Computed values

DFT-r2SCAN predicts that BaSr2Al2SnO9 (P-3m1) has a density of states within about 0.4 eV of the Fermi level of 0.639 states/eV per atom and an energy of mixing from Sr3Al2SnO9 and Ba3Al2SnO9 in the P-3m1 structure of 8.354 meV/atom.
DFT-PBEsol gives FeSn2 (I4/mcm) (remark: not the ground state) a density of states within about 0.4 eV of the Fermi level of 0.622 states/eV per atom, a spin polarisation near the Fermi level of -32.72 % and a largest spin moment on one atom of 1.599 μB. In experiments on it, the ordered moment is 1.64 μB (C16 (CuAl2 type), for Fe, 5 K).